YBr<sub>3</sub> (C2/m) was studied in rVV10, where its softest optical mode frequency at q = 0 (negative if unstable) equals 42.04 1/cm.
Ca<sub>3</sub>GaO (Pm-3m) (-1.6% (001) biaxial strain) was studied in LDA, where its softest optical mode frequency at q = 0 (negative if unstable) equals 116.8 1/cm.
Within PBEsol, Cu3N (Pm-3m) is found to have a softest optical mode frequency at q = 0 (negative if unstable) of 89.46 1/cm.
In the lab, unstrained Ba3P2O8 (R-3m) shows a refractive index of 1.645 (at 589 nm, greatest principal value). Within r2SCAN, Ba3P2O8 (R-3m) (+6.75% shear strain between [1-100] and [11-20]) is found to have a softest optical mode frequency at q = 0 (negative if unstable) of 61.00 1/cm, an average electronic part of the relative permittivity of 3.110 and an isotropically averaged refractive index n(λ → ∞) of 1.763.
Ti<sub>2</sub>Ta<sub>5</sub>Nb (I4/mmm) was studied in PET-OMAD-S (machine-learned potential), where its softest optical mode frequency at q = 0 (negative if unstable) equals 47.49 1/cm.
Within SevenNet-l3i5 (machine-learned potential), Cd<sub>4</sub>BeS<sub>5</sub> (I-4m2) is found to have a softest optical mode frequency at q = 0 (negative if unstable) of 37.17 1/cm.
Within r2SCAN+rVV10, GeSc<sub>2</sub>Te<sub>4</sub> (R-3m) (+1.5% (0001) biaxial strain, out-of-plane dimension fixed) is found to have a softest optical mode frequency at q = 0 (negative if unstable) of 42.01 1/cm.
Within rVV10, ZrTiSnS<sub>6</sub> (P3m1) (under uniaxial strain of +2% in the [11-20] direction) (remark: doubtful: the cells may differ in a second way, such as a distortion that only some of them made, so their differences needn't come from the stated change) is found to have a softest optical mode frequency at q = 0 (negative if unstable) of -42.45 1/cm.
Within CHGNet 0.3.0 (machine-learned potential), Lu<sub>2</sub>AsBi (R-3m) (+1.2% (0001) biaxial strain) is found to have a softest optical mode frequency at q = 0 (negative if unstable) of 47.72 1/cm.
TiPd7 (Fm-3m) was studied in PBEsol, where its softest optical mode frequency at q = 0 (negative if unstable) equals 41.68 1/cm, its total EPC strength λ equals 0.288 and its mean free path of electrons at 300 K equals 6.333 nm.
Cs3TeO4F (P-43m) was studied in PBEsol, where its softest optical mode frequency at q = 0 (negative if unstable) equals 32.42 1/cm, its average electronic part of the relative permittivity equals 2.636, its isotropically averaged refractive index n(λ → ∞) equals 1.624 and its birefringence (n<sub>e</sub> − n<sub>o</sub>) equals 0.000.
Pd<sub>5</sub>ZnAs (P4/mmm) was studied in HSE06, where its softest optical mode frequency at q = 0 (negative if unstable) equals 85.17 1/cm.